Computed values

According to HSE06, Si on Hf's site next to Si on Hf's site in monoclinic HfO2 (P21/c) (net spin 1 μB at charge -1 and 0 μB at charge -2) (remark: one charge is never the lowest (negative U)) has a (−1/−2) level relative to the valence band maximum of 4.73 eV and a (−1/−2) level's depth below the conduction band minimum of 0.99 eV.
At the HSE06 ΔSCF on r2SCAN+rVV10 geometries level, a Ta atom (bonded to 5 I, and to O of the surface) of intact adsorbed TaI5 on α-cristobalite SiO2(101) with 4.9 single silanols per nm² (coverage 0.61 per nm²) (remark: not checked against measurements; less sure for a transition metal in a compound) shows a XPS chemical shift of Ta 4f7/2 vs. Ta bonded to 5 I in TaI5(g) of -0.21 eV.
According to optB86b-vdW on r2SCAN geometries, substitutional gallium on the cobalt site (GaCo) in cubic CoSi2 (#225) (remark: not checked against measurements) has a solution energy of Ga relative to bulk Ga and bulk Co of 2.32 eV.
At the RPBE on r2SCAN geometries level, phosphorus in place of an copper atom in amorphous Cu50Zr50 (arithmetic mean over sites) (remark: not checked against measurements; a learned potential made the glass) shows an E_sub (vs. bulk P and bulk Cu) of -2.22 eV.
At the HSE06 level, Al on In's site near the interface of amorphous Al2O3 on amorphous In3GaZn2O8 (0.1 Å into the amorphous Al2O3 from interface 1, at a site bonded to 5 O) (remark: one site in one model; involves a charge at which the stack's own anions bond to each other; this method missed its lab check; includes rebonding) shows a mass-weighted atomic displacement on charge capture or emission, ΔQ (+2/0) of 14.2 amu^½ Å.
According to rev-vdW-DF2, HCO adsorbed on Mo(110) precovered with 1.1 PhMe per nm² (simulation cell of 1.75 nm² in the surface plane) (remark: this method missed its lab check on clean surfaces; the clean surface's cell may differ in width) has a ΔE_ads relative to the clean surface (positive = weaker adsorption) of -0.01 eV.
At the ωB97X-D3(BJ) level, the vapor-phase ligand metathesis of Ta(CH3O)5 with Si2H6 giving TaH(CH3O)4 and CH3OSiH2SiH3 shows a r(Ta–O) of the reacting bond in the first reactant of 1.92 Å, a Mayer bond order of the reacting Ta-O bond in the first reactant of 1.05, a Hirshfeld partial charge on the Ta atom of the first reactant of 0.87 e, a R_Si–H (reacting bond in reactant 2) of 1.49 Å, a BO_Mayer(Si–H) of the reacting bond in reactant 2 of 0.95 and a Hirshfeld charge q(Si) at the reaction centre of the second reactant of 0.2 e.
According to PBEsol on HSE06 geometries, Mg on Al's site next to N on O's site in alpha-Al2O3 (R-3c) (charge +3, spin 1/2, about C1 symmetry, nucleus: Al with 5 O at 1.73 to 1.92 Å, 2.34 Å from the atom with the most spin) (remark: the isotropic part lacks core polarization) has an isotropic ²⁷Al HFCC of 1.69 MHz and a b(²⁷Al) = (A_∥ − A_iso)/2 of 1.25 MHz.
According to r2SCAN+rVV10, a 2-atom Sb nanocluster on Ru(0001) with O occupying 25% of the hcp hollows in a (2×2) superstructure (before reaction with the surface) (remark: this method missed its lab check; rests on an intact structure that is metastable against reacting with the surface; the slab's magnetism may be an artefact) has a flat-lying to heaped or upright conversion energy of 3.01 eV.
At the r2SCAN+rVV10 level, the etch step (*Si)2Si(OH)2 + H2O(g) + H2O(g) → (*Si)Si(OH)3 + *SiH + H2O(g) (H2O breaking the Si-Si back bond, with a second H2O as the proton's relay; once the site has reacted with 1 H2O) on Si0.5Ge0.5(100)-(2×1), with one H on each dimer atom (at the Si that starts bonded to O at 1.64, O at 1.65, Si at 2.36 and Si at 2.36 Å, whose 2.36 Å bond breaks, 1.22 nm² cell) (remark: its k-points omit Γ, so the gap may be too wide; one random arrangement of the alloy) shows a position of the slab's lowest empty electronic level after the step and loss of any gaseous product (vacuum level set to zero) of -3.34 eV.
At the binary-encounter-Bethe (BEB) theory on Hartree-Fock orbitals with an ωB97M-V threshold level, gaseous AsO2 (name: arsenic dioxide) (remark: this method missed its lab check; its ionization threshold is unsure) shows a peak electron-impact total ionization cross section (TICS) of 5.44 Å².
According to LAK on r2SCAN geometries, an O atom (bonded to 2 In and 1 Zn; 3.94 Å from the defect) at an O vacancy (charge +2; the missing O was bonded to 1 In, 2 Ga and 1 Zn; nearest metals Zn at 2.2 Å, Ga at 2.3 Å, Ga at 2.4 Å, In at 2.5 Å and Zn at 3.4 Å) in In-Ga-Zn oxide (amorphous, 3:1:2 metal atomic ratio) (remark: such values missed their lab check; a learned potential made the glass) has a ¹⁷O quadrupole coupling C_Q (eQV_zz/h) of 3.82 MHz.
At the LAK with a full core hole on r2SCAN geometries level, an O atom (neighbours Ga at 1.92 Å (which has 3 O), Zn at 1.93 Å (3 O), Zn at 1.94 Å (4 O), Zn at 2.08 Å (4 O); 2.83 Å from the defect) at an O vacancy (charge 0; the missing O was bonded to 2 Ga and 1 Zn; nearest metals Ga at 1.5 Å, Ga at 1.6 Å, Zn at 1.9 Å, Zn at 3.1 Å and Ga at 3.7 Å) in low-density a-InGaZnO4 (ρ = 5.24 g/cm³) (broadened by 1 eV, energy scale aligned to the experimental peak of ZnO) (remark: such values missed their lab check; a learned potential made the glass) shows a rising-edge energy at 0.25 Mb in the O K-edge absorption spectrum of 532.05 eV, an intensity-weighted mean energy of the O K-edge absorption (528–548 eV) of 538.84 eV, an energy of the 1st of 4 peaks in the oxygen K-edge X-ray absorption spectrum of 534.6 eV, a hν at the 2nd of 4 O K-edge absorption maxima of 536.8 eV, an energy position of peak 3 of 4 in the O K-edge absorption spectrum of 540.0 eV and an O K-edge XANES peak energy (peak 4 of 4) of 545.3 eV.
According to HSE06, a Si dangling bond bonded to two O atoms and one Si atom near the interface between SiO2 and Si(111) (1.4 Å into the amorphous SiO2 from interface 1, total charge -1, reaction: Si-H + H in a bond of the channel → bare Si + H2) (remark: one path at one site in one model; the bonds that change differ from those named; a lower spin state wasn't relaxed; this method missed its lab check) has an energy barrier from the initial state to the transition state of 1.73 eV, a reverse activation energy of 0.33 eV and a ΔE = E_final − E_initial of 1.39 eV.
At the PBEsol level, one Nb adatom on TiN(111) fully covered with NH at the bulk-continuation N sites (before reaction with the surface) (remark: the same calculation in r2SCAN+rVV10 missed its lab check; rests on an intact structure that is metastable against reacting with the surface; the program warned about an electronic state; an idealized termination) shows an atomic binding energy to the surface, referenced to the atom in vacuum (positive if bound) of 5.75 eV.
At the r2SCAN-D4//ωB97X-D3(BJ) level, the vapor-phase ligand metathesis of RhH2F4 with BH3 giving RhH3F3 and BH2F (remark: not checked against measurements; a species has a lower, rearranged form; a species is a high-lying quartet, not what would really form) shows a H(products) − H(reactants) at 298 K of -266.8 kJ mol⁻¹.
At the PBEsol level, a free-standing wire, 0.83 nm across and running along [111], of cubic Co (#225) (resolved by projection on spheres around the atoms, axial current, 300 K, 31 atoms in the 1D unit cell) (remark: a lower magnetic state may have been missed) shows a ballistic conductance projected onto the under-coordinated atoms, normalised to the total of 79.0 %.
According to rev-vdW-DF2 + harmonic transition-state theory, outward migration of H at the FM Ni(100) surface (absorbed H (up to 2.15 Å deep) to adsorbed, each in its lowest-energy site, 1.8 atoms/nm², over-barrier hopping only) (remark: this method missed its lab check) has a rate constant at 200 °C expressed as log₁₀(k/s⁻¹) of 9.1, a rate constant at 300 °C expressed as log₁₀(k/s⁻¹) of 9.8 and a rate constant at 400 °C expressed as log₁₀(k/s⁻¹) of 10.3.
According to HSE06 on r2SCAN geometries, an H atom (neighbours Ga at 1.53 Å (which has 3 O); nearest O at 2.60 and 2.65 Å) at interstitial H (charge -1; as H on metal; nearest metals Ga at 1.5 Å, Zn at 2.3 Å, Ga at 3.1 Å, Ga at 3.2 Å and Ga at 3.2 Å) in amorphous In-Ga-Zn oxide (In:Ga:Zn = 1:2:1) (remark: such values missed their lab check, which had only other elements; a learned potential made the glass; usually not the lowest form at this charge) has a ²H C_Q of 0.081 MHz and an EFG tensor asymmetry of 0.14.
According to RPBE ΔSCF on r2SCAN+rVV10 geometries, an S atom (in SH; bonded to H, and to 3 W of the surface) of the adsorbed product of the step H2S → SH* + H* (H2S dissociates at a bond to H) on O(2×1)/W(110) with threefold-hollow adsorption at θ_O = 0.5 (at a coverage of 0.88/nm²) (remark: not checked against measurements; the product may have lower forms) has a XPS chemical shift of S 2p3/2 vs. S bonded to 2 H in H2S(g) (adsorbate-free surface work function added) of -2.92 eV.
At the r2SCAN level, a Zn atom (bonded to 4 O; 2.38 Å from the defect) at an O vacancy (charge 0; the missing O was bonded to 2 Ga and 1 Zn; nearest metals Ga at 1.4 Å, Ga at 1.6 Å, Zn at 2.4 Å, Ga at 3.1 Å and Ga at 3.3 Å) in amorphous gallium zinc oxide with an atomic Ga:Zn ratio of 2:1 (remark: not checked against measurements; a learned potential made the glass; with the core hole its sign may differ) shows a Zn 1s BE shift (initial state only) vs. mean Zn BE of the defect-free film of 0.52 eV and an initial-state Zn 1s core-level binding energy shift relative to the same atom in the defect-free structure of 0.21 eV.
At the HSE06 on r2SCAN geometries level, a Zn atom (bonded to 4 O; to 5 O without the defect; 3.07 Å from the defect) at interstitial H (charge -1; as H on metal; nearest metals In at 1.8 Å, In at 1.9 Å, In at 2.1 Å, Zn at 3.1 Å and In at 3.4 Å) in amorphous indium zinc oxide with an atomic In:Zn ratio of 5:1 (remark: such values missed their lab check; a learned potential made the glass; the structure isn't a minimum in HSE06; usually not the lowest form at this charge) shows a ⁶⁷Zn NMR quadrupolar coupling parameter C_Q of 43.2 MHz.
According to HSE06 on r2SCAN geometries, an O atom (bonded to 4 Zn at 1.93 to 1.99 Å) in amorphous indium zinc oxide with an atomic In:Zn ratio of 1:5 (no defects, quench #6) (remark: such values missed their lab check; a learned potential made the glass) has a ¹⁷O quadrupole coupling C_Q (eQV_zz/h) of 3.70 MHz.
At the BEEF-vdW on rescaled rev-vdW-DF2 geometries level, N diffusion toward the surface at the Si-terminated (021) face of C49-phase TiSi2 (axes a < c < b, 1.2 N atoms/nm², from its most stable site up to 2.37 Å deep to that on the surface) (remark: not checked against measurements; the real surface would probably be partly covered by its own adatoms) shows an overall activation energy (no ZPE) of 0.86 eV.
At the r2SCAN-D4/SMD//B3LYP-D4 level, the aqueous cleavage of the B-O bond of [BF3-OSiH3]⁻ (a cluster model of borosilicate glass) by acid hydrolysis with H3O⁺ (explicit solvation by 3 extra waters, 1 molar etchant, direct channel, not via an adduct) (remark: this method missed its lab check) shows a maximum Gibbs energy rise from the reactants or any minimum to a later transition state at 25 °C of 99.9 kJ mol⁻¹ and a lg(k/s⁻¹) per bond from Eyring theory at 25 °C and c(etchant) = 1 mol/L of -4.7.
According to HSE06, an In vacancy with added 2 H near the interface of amorphous HfO2 on amorphous In2O3 (0.8 Å into the amorphous In2O3 from interface 1) (remark: one site in one model) has a net magnetic moment (spin only) in charge state -1 of 0.00 μ_B.
At the r2SCAN+rVV10 level, the reaction Zr-O + H2 → Zr-H + H-O of one molecule with one Zr-O bond in a-Zr2Al2O7 (d(Zr–O) = 2.21 Å, chosen as typical, attacked ZrO_7 site, leaving O coordinated by 2 Al and 1 Zr (97°, 139° to the bond), molecule beside the bond, unreacted) (remark: a learned potential made the glass) shows a separation between the Zr under attack and the departing O of 2.22 Å, a Zr–H distance (attacked atom to the molecule's attacking atom) of 3.18 Å, an internuclear distance r between the attacking and transferred H atoms of the molecule of 0.75 Å and an O(leaving)–H(transferred) distance of 2.59 Å.
At the r2SCAN+rVV10 level, the band of the twist of NH2 bonded to Hf and Si (mixed with the rock of NH2 bonded to Hf and Si; the lower in wavenumber of 2 such; one mode per cell) at the reacting site before the step N-HfCl(NH2)2* + NH3 → N-Hf(NH2)3* + HCl (earlier: HfCl4 binds at N-H and loses Cl as HCl, then NH3 replaces the grafted group's Cl with NH2, releasing HCl (twice)) on β-Si3N4(0001) covered with NH2 (6.0 nm⁻²) and NH (6.0 nm⁻²) (lateral cell size 1.5 nm²) (remark: not checked against measurements) shows a per-cell infrared absorption intensity for light polarized normal to the surface of 0.1 km/mol.
According to HSE06, a vacant O site near the interface of SiO2 on both polar faces of Al0.25Ga0.75N (1.0 Å into the amorphous SiO2 from interface 1, the metal face, (0001), of Al0.25Ga0.75N against SiO2, total charge +2, reaction: H in the O vacancy + H on a nearby anion → the vacancy + H2) (remark: one path at one site in one model; the H2 is bound to the site; not checked against measurements) has an energy barrier from the initial state to the transition state of 0.90 eV, a reverse activation energy of 0.05 eV and a ΔE = E_final − E_initial of 0.85 eV.
At the r2SCAN+rVV10 on rescaled rev-vdW-DF2 geometries level, a single Ga-for-Si substitution 5.4 Å under the terminating Sc plane of ScSi(010) (in the c < a < b setting) (remark: the same calculation in rev-vdW-DF2 missed its lab check on pure metals) shows an E_subst for Ga replacing Si, with μ(Ga) = E(GaH3, gas) − (3/2)E(H2, gas) and μ(Si) = E(solid Si) per atom of -1.23 eV.
At the DD-r2SCAN level, the vacancy-carbon pair (VSi–CSi) in 4H-SiC (h and k Si sites, moment 2 μB for q = 0 and 3 μB for q = -1, metastable structure for q = 0) (remark: may be a broken-symmetry spin state; the spin is unsure; such values missed their lab check) shows a PL band width W(0 K) for electron capture by the 0 state of 0.32 eV and a spectral width of the emission at T = 0 K (h⁺ capture, initial q = -1) of 0.33 eV.
According to r2SCAN, Zn2SnO4 (P4122) with F on 6.25% of the O sites (3.1×10²¹ cm⁻³) (periodic array of neutral dopants, site beside 3 Zn and 1 Sn, at the undoped r2SCAN lattice, site symmetry 1, no spin-orbit coupling) (remark: the same calculation in HSE06 missed its lab check; another form is close in energy, and other methods may prefer it) has a calculated band gap change of the undoped host at the same electron concentration in a jellium background of -0.042 eV, an optical band gap widening (undoped host, same electron concentration, jellium background) of 1.892 eV, an optical mass m_opt with the donors replaced by host atoms and jellium at the same free-electron count of 0.585 mₑ and an intraband plasma frequency of the pure host at equal electron doping with a homogeneous neutralizing background of 2.70 eV.